Computed values

Al3Mo13 (Amm2); MACE-MPA-0 (machine-learned potential) (remark: without LO-TO splitting); highest phonon wavenumber at q = 0 (without LO–TO splitting) 295 cm-1